Simulation summary

At the r2SCAN meta-GGA level, the 151Eu Mössbauer spectrum of Eu2Au3Al4Si2 (Cmmm) shows a δ_IS (Eu, rel. to EuF3) of -8.6 mm/s, a Mössbauer quadrupole coupling of europium of 6.55 mm/s, an EFG tensor eigenvalue V_zz for Eu of 5.21 ×10²¹ V/m² and a η_Q(Eu) of 0.01.
At the r2SCAN meta-GGA level, V3SiN (Cmcm, #63) shows an absorption cross section per unit volume of a small sphere in water from 400 to 700 nm of 16 μm²/μm³ and an absorption cross section per unit volume of a small sphere in water from 700 to 1350 nm of 4.1 μm²/μm³.
According to r2SCAN shifted to the HSE06 gap, PbBiO2Br (Cmcm) has a n_a(589 nm) of 2.46, a refractive index at 589 nm for light polarized along b of 2.35 and a RI at 589 nm (along c) of 2.47.
According to r2SCAN meta-GGA, Ca2Rh3PdSn4 (P-4m2, #115) has an electron occupation of the 5p subshell per tin atom of 2.8 and a tin 5p band centre (filled states only, Fermi level at zero) of -3.14 eV.
At the r2SCAN meta-GGA level, WFe2Ni9 (P4/mmm) shows a shortest Fe–Ni distance of 2.46 Å, a Ni–Ni nearest-neighbor distance of 2.49 Å and a shortest W–Ni distance of 2.51 Å.
At the r2SCAN meta-GGA level, the 193Ir Mössbauer spectrum of BaMg2IrZn (P4/mmm, #123) shows a δ(Ir) relative to metallic Ir of 0.54 mm/s.
At the r2SCAN meta-GGA level, BaMg2PtGa (I4mm, #107) shows a V/N of 24 Å^3/atom.
According to r2SCAN meta-GGA, SrMgNiH4 (P213) has an elastic stiffness C11 of 90.6 GPa, an elastic stiffness C12 of 32.9 GPa and an elastic stiffness C44 of 35.7 GPa.
At the r2SCAN+rVV10 level, Sr2Ag4BiSb3 (P-4m2, #115) shows an EFG tensor eigenvalue V_zz for Sr of 2.38 ×10²¹ V/m², a η_Q(Sr) of 0.03, a magnitude of the Sr quadrupole coupling constant of 17.5 MHz, a Sr NQR frequency ν_NQR (highest line) of 2.92 MHz, an EFG tensor eigenvalue V_zz for Bi of -59.6 ×10²¹ V/m² and a η_Q(Bi) of 0.00.
At the r2SCAN meta-GGA level, AgZnGaAl2 (P2_1/m, #11) shows a density of states at the Fermi energy of 0.28 per eV per atom.
According to r2SCAN meta-GGA, ordered LiTe0.5S1.5 (P2_1/c, #14) has a m_e* (DOS) of 0.92 m0, a N_c at 300 K of 2.2e+19 cm⁻³, a ΔE to next CB of 0.04 eV, a hole effective mass m_h* of 0.56 m0, a m*_DOS,h of 0.83 m0 and a hole effective density of states (Nv) at 300 K of 1.9e+19 cm⁻³.
According to r2SCAN+rVV10 shifted to the HSE06 gap, Cs2Cu2ThTe4 (C2/m, #12) has a calculated absorption threshold measured from the band-gap energy of 0.54 eV, a photon energy at which the direct absorption coefficient reaches 10 μm⁻¹ of 2.58 eV, a direct-transition absorption coefficient α(589 nm) of 1.6 per μm and an ideal PCE at 0.5 μm absorber thickness (direct transitions only) of 18.0 %.
According to r2SCAN+U+rVV10 shifted to the HSE06 gap, Tl4Mn3Cl10 (I4/mmm, #139) has an ordinary-ray index of refraction at a wavelength of 589 nm of 2.02 and a RI at 589 nm (along c) of 2.03.
At the r2SCAN+rVV10 level, Ba4AuZn (P4/mmm, #123) shows a R(450 nm) of 43 %, a R(550 nm) of 51 %, a R(633 nm) of 55 % and a R(650 nm) of 56 %.
At the r2SCAN+U level, MgInNpBr6 (P-31c, #163) shows a V/N of 36 Å^3/atom.
At the r2SCAN meta-GGA level, NaNd(SO4)2 (P-1) (remark: 4f levels left out) shows a calculated energy gap of 6.3 eV.
At the r2SCAN meta-GGA level, GaRhTaO6 (P4_2nm, #102) shows a B_0 of 238 GPa.
According to r2SCAN meta-GGA, Hf3Zr3RhBi2 (P-62m, #189) has an electron occupation of the 6s subshell per bismuth atom of 1.6, a bismuth 6s band centre (filled states only, Fermi level at zero) of -11.86 eV, an electron occupation of the 6p subshell per bismuth atom of 3.6 and a bismuth 6p band centre (filled states only, Fermi level at zero) of -3.64 eV.
Experimentally, GeSe (Pnma) has a cohesive energy of 642 kJ/mol (heats of formation) and a density of 5.6 g/cm³. At the r2SCAN meta-GGA level, GeSe (germanium monoselenide) (Pmmn, #59) shows an energy above the convex hull of 85 meV per atom, a cohesive energy of the solid of 3.36 eV atom⁻¹ and a density of 5.30 g cm⁻³.
According to r2SCAN+rVV10, the 193Ir Mössbauer spectrum of MnIrTe4 (P2/m, #10) has a δ(Ir) relative to metallic Ir of -0.71 mm/s.
According to r2SCAN+rVV10, Tl4AsI7 (C2/m, #12) has an EFG tensor eigenvalue V_zz for As of 2.79 ×10²¹ V/m², a η_Q(As) of 0.63, a magnitude of the As quadrupole coupling constant of 21.0 MHz and an As NQR frequency ν_NQR (highest line) of 11.2 MHz.
According to r2SCAN meta-GGA, Li6NBr2Cl (I4/m, #87) has a shortest Li–N distance of 1.90 Å, a shortest Li–Cl distance of 2.46 Å and a shortest Li–Br distance of 2.72 Å.
At the r2SCAN+U level, Ba2Ni3Fe8Sb2O22 (C2/m, #12) shows a hole effective density of states (Nv) at 300 K of 8.5e+19 cm⁻³, a separation of the two highest valence bands in the VBM spin channel of 0.03 eV and an energy offset to the valence-band maximum of the other spin channel of 0.41 eV.
At the r2SCAN meta-GGA level, Tl2GaCrO6 (C2/m, #12) shows a shortest Ga–O distance of 1.96 Å, a shortest Cr–O distance of 1.97 Å and a shortest Tl–O distance of 2.12 Å.
According to r2SCAN meta-GGA, Ti3CoAl2C (Fd-3m) has an electron occupation of the 2p subshell per carbon atom of 3.4 and a carbon 2p band centre (filled states only, Fermi level at zero) of -3.28 eV.
At the r2SCAN meta-GGA level, Ti2ON2 (P1, #1) shows a m_e* (23° from [011]) of 0.83 m0, an electron effective mass at 14° from the b axis of 1.0 m0 and a CB effective mass m_e* at 7° from the a* direction of 1.1 m0.
At the r2SCAN meta-GGA level, La4Sn2P (C2/m) shows a B_0 of 51 GPa.
According to r2SCAN meta-GGA, Y4AuC2Bi (P-6m2, #187) has a formation enthalpy of -0.7 eV atom⁻¹.
According to r2SCAN meta-GGA, Sr2PaH8 (Immm, #71) has a DOS at E_F with SOC of 0.13 per eV per atom.
At the r2SCAN meta-GGA level, HoIrSn (P-62m, #189) shows an electron occupation of the 5d subshell per holmium atom of 2.1, a holmium 5d band centre (filled states only, Fermi level at zero) of -2.67 eV, an electron occupation of the 5d subshell per iridium atom of 8.1, an iridium 5d band centre (filled states only, Fermi level at zero) of -2.50 eV, an electron occupation of the 5s subshell per tin atom of 1.3 and a tin 5s band centre (filled states only, Fermi level at zero) of -7.97 eV.
According to r2SCAN meta-GGA, Sr2Zn(SeO3)3 (P-1) has an average Bader volume of Sr of 17.1 Å³, an average Bader volume of Zn of 9.2 Å³, an average Bader volume of Se of 16.0 Å³ and an average Bader volume of O of 15.0 Å³.
At the HSE06 hybrid DFT level, Y8Te4SeS3 (R-3m, #166) shows a calculated band gap including spin-orbit coupling of 0.00 eV.